| formula | system | method | remark | result |
|---|---|---|---|---|
| F_O in amorphous Ga-Zn oxide (Ga:Zn = 1:2) | site-averaged value | HISS | a learned potential made the glass; not checked against measurements; a lower hop is often missed; one hop doesn't show how mobile it is; the sites that gave a value needn't be typical | lowest single-jump migration energy of F (charge +1) 1.85 eV |
| Cl interstitial in 10:1:1 (In:Ga:Zn) amorphous In-Ga-Zn oxide | site-averaged value | HSE06 (relaxed in HSE06) | a learned potential made the glass; not checked against measurements; a lower hop is often missed; one hop doesn't show how mobile it is | lowest single-jump migration energy of Cl (charge -1) 1.88 eV |
| F on O's site in amorphous In-Ga-Zn oxide (In:Ga:Zn = 2:1:3) | mean over sites | r2SCAN | a learned potential made the glass; not checked against measurements; a lower hop is often missed; one hop doesn't show how mobile it is | lowest single-jump migration energy of F (charge +1) 1.72 eV |
| O interstitial in low-density amorphous InGaZnO4 (5.24 g/cm³) | site-averaged value | r2SCAN | a learned potential made the glass; not checked against measurements; it may sooner change its charge at some sites; a lower hop is often missed; the sites that gave a value needn't be typical | lowest single-hop barrier (charge -2, the spare oxide ion moves on) 0.85 eV |
| V_O in a-In-Sn-Zn-O (In:Sn:Zn = 1:1:1) | site-averaged value | HISS | a learned potential made the glass; not checked against measurements; only 9 of 24 sites gave a value; in r2SCAN it would probably ionise first at most sites; a larger cell would probably lower r2SCAN's barrier at most sites | minimum single-hop barrier for vacancy migration, q = 0 1.86 eV |
| V_O in a-In-Ga-Mg-O (In:Ga:Mg = 1:1:1) | site-averaged value | HSE06 | a learned potential made the glass; not checked against measurements | minimum single-hop barrier for vacancy migration, q = +2 0.63 eV |
| Cl_O in amorphous In-Ga-Zn-O (In:Ga:Zn = 5:1:3) | site-averaged value | HSE06 | a learned potential made the glass; not checked against measurements; a lower hop is often missed; one hop doesn't show how mobile it is | lowest single-jump migration energy of Cl (charge +1) 1.26 eV |